Computed values

At the LAK ΔSCF on r2SCAN geometries level, an In atom (with a share of the trapped electrons; neighbours O at 2.11, 2.15, 2.26 and 2.31 Å; nearest metal In at 2.86 Å; 4.88 Å from the defect) at interstitial H (charge -1; as a hydroxyl; nearest metals Zn at 2.2 Å, Zn at 2.2 Å, Zn at 2.6 Å, In at 2.7 Å and In at 2.9 Å) in amorphous In-Zn oxide (In:Zn = 1:2) (remark: not checked against measurements; a learned potential made the glass; it may ionize in a larger cell; metals trap two of the electrons, and in HSE06 such forms are almost never as stable as charge +1; without the cell's charged background, about 0.2 eV higher per unit of positive charge) shows an In 3d binding energy relative to the average for indium in the defect-free film of -0.65 eV.
According to r²SCAN, an O atom (bonded to 3 In and 1 Zn; 2.63 Å from the defect) at an O vacancy holding two H (charge 0; as two H on metals; the missing O was bonded to 1 In, 1 Ga and 2 Zn; nearest metals In at 2.1 Å, Zn at 2.1 Å, Zn at 2.1 Å, Ga at 2.5 Å and Zn at 3.4 Å) in non-crystalline In–Ga–Zn oxide with [In]:[Ga]:[Zn] = 1:1:2 (remark: not checked against measurements; a learned potential made the glass; with the core hole its sign may differ) has an initial-state chemical shift of the O 1s binding energy from its mean in the defect-free film of 0.10 eV and an O 1s BE shift (initial state only, same atom, defective minus pristine) of -0.24 eV.
At the RPBE on rescaled r2SCAN geometries level, a free-standing 1.9 nm thick (10-11) film of Re (space group P63/mmc) (18 atomic layers, both faces Re-terminated and cut 0.35 Å above the next layer, 300 K, current along [1-210]) (remark: not checked against measurements) shows a width-normalized ballistic conductance at ΔEF = -0.2 eV of 23.9 G₀/nm, a width-normalized ballistic conductance at ΔEF = -0.1 eV of 24.5 G₀/nm, a width-normalized ballistic conductance at ΔEF = +0.1 eV of 23.6 G₀/nm and a width-normalized ballistic conductance at ΔEF = +0.2 eV of 24.5 G₀/nm.
At the r2SCAN ΔSCF on r2SCAN+rVV10 geometries level, a C atom (bonded to O and W; one of 5 alike) of intact adsorbed W(CO)6 on ZrO₂(1̄11) (monoclinic, clean surface) (at a coverage of 0.75/nm²) (remark: its lab check passed, but had no case like this) shows a C 1s BE (vs. E_vac of the adsorbate-free surface, one-point calibration to experiment) of 291.42 eV.